* KBiF₆ (Ia3̄, #206): r2SCAN first-order pressure coefficient of the electronic gap -18.3 meV/GPa, theoretical volume deformation potential of the band gap a_V 0.33 eV, theoretical V(∂E_g^dir/∂V) -0.07 eV, inverse volume compressibility 17.9 GPa
* La₂Cu₅Al₁₂ (R3̄m, #166): r2SCAN La 5d orbital occupancy per atom 2.5, occupied La 5d band center relative to the Fermi level -2.72 eV, La 4f orbital occupancy per atom 0.2, occupied La 4f band center relative to the Fermi level -1.28 eV, Cu 3d orbital occupancy per atom 9.7, occupied Cu 3d band center relative to the Fermi level -3.96 eV
* CoPt2Cu (P4/mmm): r2SCAN theoretical E_g 0.0 eV
* La₃AgN (Cmcm, #63): r2SCAN+rVV10 density of states at the Fermi level 0.88 per eV per atom
* Rh2Ge (Pnma): r2SCAN interband contribution to ε_2 at 0.5 eV 69, interband contribution to ε_2 at 0.75 eV 44, interband contribution to ε_2 at 1 eV 45, interband contribution to ε_2 at 1.25 eV 42, interband contribution to ε_2 at 1.5 eV 36, interband contribution to ε_2 at 2 eV 23
* RbCdCrF₆ (Imma, #74): HSE06 theoretical E_g 5.1 eV
* V₄W₃Al (Pmmm, #47): r2SCAN E_form -0.1 eV atom⁻¹
* Y₃IrAl₃Sn₂ (P6̄2m, #189): r2SCAN Ir–Al nearest-neighbor distance 2.67 Å, Y–Ir nearest-neighbor distance 2.87 Å, Al–Sn nearest-neighbor distance 2.92 Å